{"formula": "rhombohedral Ga4IrRu2Sr", "sg": "R-3m", "case": "neutral Ru-on-Sr antisite defect (Ru_Sr), relative to the pure elements, supercell of 32 atoms", "xc": "HSE06", "remark": "doubtful: it includes the strain energy of another functional's geometry", "E_form [eV]": 3.57}